Relaxed structures from a DFT study of the reaction Ir(acac)(CO)2* → Ir(CH3C(O)CC(CH3)O)(CO)2* + H* on Ir(111) precovered with 11.2 Al per nm²

They can include metastable forms and reference structures, such as a clean host or a free molecule. Learned potentials proposed many of the starting structures, and made any amorphous part.

A slab (Al18Ir150), relaxed in rev-vdW-DF2 with the first 100 atoms held:
168
Lattice="13.643 0 0 -6.8215 11.8152 0 0 0 32.5" pbc="T T F"
Ir 1.364 0.788 6
Ir 4.093 0.788 6
Ir 6.821 0.788 6
Ir 9.55 0.788 6
Ir 12.279 0.788 6
Ir 0 3.151 6
Ir 2.729 3.151 6
Ir 5.457 3.151 6
Ir 8.186 3.151 6
Ir 10.914 3.151 6
Ir -1.364 5.514 6
Ir 1.364 5.514 6
Ir 4.093 5.514 6
Ir 6.822 5.514 6
Ir 9.55 5.514 6
Ir -2.729 7.877 6
Ir 0 7.877 6
Ir 2.729 7.877 6
Ir 5.457 7.877 6
Ir 8.186 7.877 6
Ir -4.093 10.24 6
Ir -1.364 10.24 6
Ir 1.364 10.24 6
Ir 4.093 10.24 6
Ir 6.822 10.24 6
Ir 0 0 8.228
Ir 2.729 0 8.228
Ir 5.457 0 8.228
Ir 8.186 0 8.228
Ir 10.914 0 8.228
Ir -1.364 2.363 8.228
Ir 1.364 2.363 8.228
Ir 4.093 2.363 8.228
Ir 6.822 2.363 8.228
Ir 9.55 2.363 8.228
Ir -2.729 4.726 8.228
Ir 0 4.726 8.228
Ir 2.729 4.726 8.228
Ir 5.457 4.726 8.228
Ir 8.186 4.726 8.228
Ir -4.093 7.089 8.228
Ir -1.364 7.089 8.228
Ir 1.364 7.089 8.228
Ir 4.093 7.089 8.228
Ir 6.821 7.089 8.228
Ir -5.457 9.452 8.228
Ir -2.729 9.452 8.228
Ir 0 9.452 8.228
Ir 2.729 9.452 8.228
Ir 5.457 9.452 8.228
Ir 0 1.575 10.456
Ir 2.729 1.575 10.456
Ir 5.457 1.575 10.456
Ir 8.186 1.575 10.456
Ir 10.914 1.575 10.456
Ir -1.364 3.938 10.456
Ir 1.364 3.938 10.456
Ir 4.093 3.938 10.456
Ir 6.822 3.938 10.456
Ir 9.55 3.938 10.456
Ir -2.729 6.301 10.456
Ir 0 6.301 10.456
Ir 2.729 6.301 10.456
Ir 5.457 6.301 10.456
Ir 8.186 6.301 10.456
Ir -4.093 8.665 10.456
Ir -1.364 8.665 10.456
Ir 1.364 8.665 10.456
Ir 4.093 8.665 10.456
Ir 6.821 8.665 10.456
Ir -5.457 11.027 10.456
Ir -2.729 11.027 10.456
Ir 0 11.027 10.456
Ir 2.729 11.027 10.456
Ir 5.457 11.027 10.456
Ir 1.364 0.788 12.684
Ir 4.093 0.788 12.684
Ir 6.821 0.788 12.684
Ir 9.55 0.788 12.684
Ir 12.279 0.788 12.684
Ir 0 3.151 12.684
Ir 2.729 3.151 12.684
Ir 5.457 3.151 12.684
Ir 8.186 3.151 12.684
Ir 10.914 3.151 12.684
Ir -1.364 5.514 12.684
Ir 1.364 5.514 12.684
Ir 4.093 5.514 12.684
Ir 6.822 5.514 12.684
Ir 9.55 5.514 12.684
Ir -2.729 7.877 12.684
Ir 0 7.877 12.684
Ir 2.729 7.877 12.684
Ir 5.457 7.877 12.684
Ir 8.186 7.877 12.684
Ir -4.093 10.24 12.684
Ir -1.364 10.24 12.684
Ir 1.364 10.24 12.684
Ir 4.093 10.24 12.684
Ir 6.822 10.24 12.684
Ir 0.012 0.004 14.888
Ir 2.728 0.002 14.9
Ir 5.458 0 14.909
Ir 1.368 2.358 14.898
Ir 4.099 2.364 14.909
Ir 6.818 2.369 14.894
Ir 9.553 2.356 14.901
Ir 12.278 2.359 14.884
Ir -2.719 4.721 14.899
Ir 0.004 4.725 14.881
Ir 2.731 4.724 14.908
Ir 5.462 4.718 14.891
Ir 8.184 4.723 14.874
Ir -4.091 7.097 14.896
Ir -1.362 7.087 14.897
Ir 1.372 7.093 14.899
Ir 4.091 7.088 14.892
Ir 6.819 7.093 14.898
Ir 2.728 9.449 14.899
Ir 5.452 9.449 14.914
Ir -2.726 9.452 14.883
Ir 0.009 9.454 14.899
Ir 8.184 9.451 14.884
Ir 1.363 11.809 14.892
Ir 4.089 11.81 14.915
Ir -0.033 1.581 17.138
Ir 8.195 1.559 17.101
Ir 1.338 3.942 17.121
Ir 9.562 3.948 17.102
Ir -2.716 6.311 17.15
Ir -0.01 6.284 17.109
Ir 5.447 6.322 17.101
Ir 8.198 6.31 17.101
Ir -1.385 8.666 17.11
Ir -5.472 10.999 17.139
Ir -2.74 11.005 17.122
Ir 5.456 11.028 17.125
Ir 2.719 1.572 17.162
Ir 5.472 1.572 17.194
Ir 10.909 1.595 17.167
Ir -1.365 3.939 17.164
Ir 4.094 3.957 17.19
Ir 6.85 3.959 17.204
Ir 2.726 6.318 17.163
Ir -4.095 8.666 17.164
Ir 1.372 8.671 17.176
Ir 4.088 8.668 17.177
Ir 6.834 8.653 17.168
Ir 0.009 11.02 17.16
Ir 2.727 11.025 17.18
Al 6.728 11.76 19.14
Al 9.454 0.802 19.191
Al 7.019 2.341 19.186
Al 1.202 2.411 19.157
Al 4.081 2.355 19.214
Al 10.868 3.206 19.18
Al 2.618 4.752 19.198
Al 5.534 4.91 19.186
Al 8.51 4.914 19.162
Al -1.264 5.54 19.173
Al 1.296 7.074 19.168
Al 5.417 7.789 19.191
Al 8.208 7.81 19.18
Al -2.66 7.957 19.173
Al -0.043 9.401 19.167
Al 4.162 10.28 19.185
Al -4.131 11.647 19.158
Al -1.393 11.706 19.199
